* Pd2IrS2 in Ibam: r2SCAN Fermi-level density of states 0.35 per eV per atom
* ZrTiCo11 in Imm2: r2SCAN ΔEf -0.11 eV per atom
* LaY3Mo4O14 in P-1: r2SCAN+U shifted to the HSE06 gap calculated absorption onset energy minus bandgap 0.33 eV, absorption threshold for vertical transitions at α = 10 μm⁻¹ 1.98 eV, coefficient of direct absorption for 589 nm light 10 per μm, ideal solar cell efficiency for a 0.5 μm thick absorber with direct absorption only 20.6 %
* Au6GaAl in I4/mmm: r2SCAN number of 5d electrons per gold atom in filled states 9.7, gold 5d band centre (filled states only, Fermi level at zero) -4.70 eV, number of 4s electrons per gallium atom in filled states 1.4, gallium 4s band centre (filled states only, Fermi level at zero) -6.20 eV, number of 4p electrons per gallium atom in filled states 2.3, gallium 4p band centre (filled states only, Fermi level at zero) -4.42 eV